Simulation summary

the gas-phase protolysis Rh(CH2CHCHCH2)Cp + HBr → Rh(CH2CHCHCH2)Br + CpH by PBE0-D3(BJ)//ωB97X-D3(BJ) (remark: the same calculation in ωB97M-V missed its lab check on transition metals' reaction enthalpies) → heat of reaction ΔH at 298 K 73.7 kJ/mol
protonolysis reaction Sc(CH3O)2Br(g) + CH3OH(g) → Sc(CH3O)3(g) + HBr(g) by PW6B95-D3(BJ)//ωB97X-D3(BJ) (remark: the same calculation in ωB97M-V missed its lab check on transition metals' reaction enthalpies) → heat of reaction ΔH at 298 K 48.9 kJ/mol
vapor-phase conversion of SiH2Cl2 and GeH3 into SiH2Cl and GeH3Cl by an abstraction mechanism by PBE0-D3(BJ)//ωB97X-D3(BJ) → heat of reaction ΔH at 298 K 48.1 kJ/mol
the gas-phase abstraction SnCl2 + CH3 → SnCl + CH3Cl by PBE0-D3(BJ)//ωB97X-D3(BJ) → heat of reaction ΔH at 298 K 46.6 kJ/mol